First-principles data

r²SCAN+SOC gives monoclinic In₂AlNb₆C₃ (space group Cm) (remark: doubtful: it includes the strain energy of another functional's geometry) an energy of mixing from Nb2InC and Nb2AlC in the R3m structure of 10.10 meV/atom.